DFT results

Crystal & Space group & Method & Result \\
\hline
InPd$_3$Ti(001) slab & P4/mmm, No. 123 & r2SCAN meta-GGA & r2SCAN-calculated energy of nondissociative adsorption of H$_2$O -0.36 eV \\
In2Cr3O8 & C2/m & r²SCAN+rVV10 & calculated bandgap 0.00 eV \\